Computed values

formula, symmetry, system, functional, computed widest gap near the Fermi level [eV], computed gap between filled and empty levels [eV]
Ba2F2BrI, P4mm, "point defect Te(Br), substitution level 1/4", r2SCAN, 3.160, 0.639